Calculated properties

Task: estimate the r²SCAN result for Sc3In in contact with SiGe(001).
Answer: interface energy -1.23 J/m²

Task: estimate the r²SCAN result for Al substituting for Ge at the interface between GeO2 and the Ge(001) substrate (1.55×10¹⁴ cm⁻²) (remark: a nearly equal site gives another shift; includes band bending; a lone dopant may differ; an idealized interface; this method failed its lab check).
Answer: potential step from the dopant (rise of GeO2's bands against Ge's) 1.80 eV

Q: What does r2SCAN+rVV10 give for Pm-3m YMg(110) on Cmcm BaPdS2(110) (remark: this method failed a lab check: work of separation)?
A: The work of separation is 2.69 J/m².

Task: estimate the r2SCAN+rVV10 with HSE06 band edges result for a MoS2(0001) (P63/mmc)/Si(100) (Fd-3m) heterostructure.
Answer: valence offset (film less substrate) -0.23 eV and conduction offset (film less substrate) 0.10 eV

Task: estimate the r²SCAN result for Si→Se substitution at the NiSi2/Si(111) interface (type B) (1.95×10¹⁴ cm⁻²) (remark: an idealized interface; this method failed its lab check).
Answer: energy relative to the main interface site (in place of Si, in the interior of Si) 1.01 eV, energy relative to the main interface site (in place of Si, in the sixth atomic layer of Si) 0.93 eV, energy relative to the main interface site (in place of Si, in the third atomic layer of Si) 0.61 eV, energy relative to the main interface site (in place of Si, in the second atomic layer of Si) 0.58 eV, energy relative to the main interface site (in place of Si, in the first atomic layer of Si) 0.39 eV and energy relative to the main interface site (in place of Si, in the first atomic layer of NiSi2) 0.00 eV

Q: What does r2SCAN+rVV10 give for the Co2Si(001) (Pnma)/PrHg(111) (Pm-3m) interface?
A: The work of separation is 2.64 J/m², the shortest distance across is 2.54 Å and the contact potential is 1.08 eV.

Task: estimate the r2SCAN+rVV10 result for Cmcm ZrSi2(021) on R3m NiS(11-20).
Answer: work of separation 2.19 J/m², shortest distance across 2.12 Å and contact potential -0.80 eV

Q: What does r2SCAN+rVV10 give for the CuAl2(110) (I4/mcm)/Si2CN4(100) (Aea2) interface (remark: this method failed a lab check: work of separation)?
A: The work of separation is 1.22 J/m².